{"formula": "bilayer of boron phosphide on WSSe (Se-W-S from the bottom) in AbA Cb stacking", "case": "stacking order: bottom → top, anions: uppercase, in-plane lattices: strained to match", "xc": "optB86b-vdW", "remark": "not checked against measurements; sensitive to the choice of valence shells", "energy relative to AbA Ba stacking [meV per unit cell]": -27.47, "interlayer spacing between the facing atomic planes [Å]": 3.277}